Simulation summary

Crystal	Space group	Case	Functional	Remark	Result
BaPd4Bi2	P42/mnm	Sb substituting for Bi, 1 in 8	r2SCAN+SOC	doubtful: it includes the strain energy of another functional's geometry	substitution energy -0.7 eV
AgPdZr	P6₃/mmc, hexagonal	(112̄0) surface, 9.4 Å film	SOGGA	-	work function 4.1 eV
MnPd6Ni	P4/mmm	Fe substituting for Ni, 1 in 4	GGA-PBEsol	-	density of states within about 0.4 eV of the Fermi level 1.200 states/eV per atom; spin polarisation near the Fermi level -18.39 %; net spin moment of the cell 26.67 μB; largest spin moment on one atom 3.922 μB
Al7P3As4	P1	neutral Al vacancy (site 6 of 7), 28-atom cell	revTPSS	doubtful	net spin moment of the cell 0.246 μB; largest spin moment on one atom 0.249 μB
Ga₂IrSc	P2₁/m, monoclinic	Ta at the Sc position, 1 in 8	r²SCAN	-	lattice constant a 4.208 Å; lattice constant c 5.267 Å; mean distance from the doped site to its 13 nearest neighbours 3.008 Å; change in volume per atom -1.095 %
Sn3O4	Pbam	(100) surface, 14.6 Å film	GGA-PBEsol	-	surface energy 0.3 J/m²
Mo₂RhTa₃	P4/mmm, tetragonal	(101) surface, 9.1 Å film	r²SCAN	-	density of states within about 0.2 eV of the Fermi level 0.791 states/eV per atom
V3SnO8	P1	Ga substituting for V (site 3 of 3), 1 in 9	GGA-PBEsol	doubtful: it relaxed to a cell whose proportions differ from the given one's by over 8%	density of states within about 0.4 eV of the Fermi level 0.342 states/eV per atom; spin polarisation near the Fermi level 74.60 %; net spin moment of the cell 7 μB; largest spin moment on one atom 0.994 μB
ordered AlP₀.₂₅As₀.₇₅	Pm, monoclinic	neutral Al on the P site, 32-atom cell, from the pure elements	HSE	-	formation energy 4.4 eV
Ni₄PdPt₂	R3m, rhombohedral	-	EAM (force field)	-	elastic constant C44 53.62 GPa; Poisson's ratio (Hill average) 0.351; longitudinal speed of sound in a polycrystal 4.263 km/s; transverse speed of sound in a polycrystal 2.042 km/s; elastic Debye temperature 292.2 K
scheelite-type YVO4	I41/a	(101) surface, 13.7 Å film	GGA-PBEsol	-	electron affinity 3.0 eV
CNSc₄	C2/m, monoclinic	(010) surface, 9.7 Å film	TM	doubtful: it includes the strain energy of another functional's geometry	surface energy 2.1 J/m²
MgPtPd4	Cmmm	(010) surface, 11.6 Å film	GGA-PBEsol	-	density of states within about 0.2 eV of the Fermi level 1.131 states/eV per atom
PbSrHfS4	Cmmm	-	vdW-DF3-opt2	-	computed band gap 0.8 eV
Ge₂Mn₃SiZr₃	P6̄2m, hexagonal	-	r²SCAN	doubtful	bulk modulus 123 GPa
MgAs2	I4122	Be substituting for Mg, 1 in 16	r²SCAN	-	computed widest gap near the Fermi level 1.216 eV; computed gap between filled and empty levels 1.216 eV